DFT results

Task: estimate the r2SCAN+rVV10 result for K<sub>3</sub>Ag<sub>2</sub>Br<sub>7</sub> (I4/mmm).
Answer: states at the Fermi level 0.17 per eV per atom

Q: What does hybrid DFT (HSE06) give for C<sub>4</sub>H<sub>8</sub>CdF<sub>4</sub>MoN<sub>2</sub>O<sub>4</sub> (P3<sub>2</sub>21)?
A: The computed band gap is 4.43 eV.

Q: What does r2SCAN+U shifted to the HSE06 gap give for MnBPO4(OH)2 (P3221)?
A: The refractive index at 589 nm (across c) is 1.62 and the refractive index at 589 nm (along c) is 1.64.

Task: estimate the DFT (r2SCAN) result for ZrTi<sub>2</sub>Ni<sub>6</sub> (P-1).
Answer: permittivity at 633 nm (ε1) 15 and permittivity at 633 nm (ε2) 18

Q: What does DFT (r2SCAN) give for Sc<sub>8</sub>SnS<sub>4</sub> (I4/m)?
A: The interband ε2 (3 eV) is 9.5 and the interband ε2 (5 eV) is 5.2.

Task: estimate the DFT (r2SCAN) result for La<sub>2</sub>RuCu<sub>3</sub> (Cm) (remark: metallic, and in good metals electrons carry most of the heat).
Answer: bulk over shear modulus 4.29, longitudinal sound speed 3.29 km/s, transverse sound speed 1.39 km/s, mean sound speed 1.57 km/s, Debye temperature 173 K and minimum lattice thermal conductivity 0.46 W/(m K)

Q: What does DFT (r2SCAN) give for Y6AsP3Se2 (C2/m)?
A: The mean Bader charge (Y) is 1.81 e, the mean Bader charge (As) is -1.89 e, the mean Bader charge (P) is -2.00 e and the mean Bader charge (Se) is -1.50 e.

Q: What does DFT (r2SCAN) give for CaAg<sub>3</sub>In<sub>2</sub> (C2/m)?
A: The resistivity times mean free path along worst axis is 29.3 ×10⁻¹⁶ Ω m².

Q: What does DFT (r2SCAN) give for La<sub>3</sub>Rh<sub>4</sub>Si<sub>4</sub> (Immm)?
A: The mean Bader basin volume (La) is 20.8 Å³, the mean Bader basin volume (Rh) is 21.3 Å³ and the mean Bader basin volume (Si) is 16.9 Å³.

Q: What does r2SCAN+U shifted to the HSE06 gap give for NiFePa<sub>2</sub>O<sub>8</sub> (I-4)?
A: The computed onset above band gap is 0.20 eV, the onset of direct absorption at 10 per μm is 2.84 eV, the direct absorption at 589 nm is 0.00 per μm and the efficiency of an ideal solar cell 0.5 μm thick by direct absorption is 9.3 %.

Q: What does DFT (r2SCAN) give for BaMgZn<sub>2</sub> (Pnma)?
A: The volume is 26.9 Å³ per atom.

Task: estimate the r2SCAN shifted to the HSE06 gap result for Rb<sub>2</sub>TcClF<sub>5</sub> (I4mm).
Answer: refractive index at long wavelengths 1.57, electronic permittivity 2.45, refractive index at 589 nm 1.58, birefringence at long wavelengths 0.069, birefringence at 589 nm 0.077 and Abbe number 48